{"formula": "OH-terminated α-cristobalite SiO2(101), 4.9 single SiOH/nm²", "case": "reaction O-GaCl2* + H → O-GaCl* + HCl (ligand's removal by a hydrogen atom; following O-H* + GaCl3 → O-GaCl2* + HCl; the grafted Ga is bonded to one O and one OH of the surface), 1.63 nm² cell", "xc": "rev-vdW-DF2//r2SCAN+rVV10", "remark": "not checked against measurements", "ΔE_ads before reaction (negative if bound) [eV]": -0.09, "E(separated products) − E(separated reactants) [eV]": -0.33, "reaction energy from separated reactants to adsorbed products, before desorption [eV]": -0.69, "ΔE_des of the gaseous product [eV]": 0.37}